According to HSE06, the Ba_Hf–V_O center in monoclinic HfO₂ (P2₁/c) (remark: shallow levels aren't counted) has a most negative stable charge state of -3 e.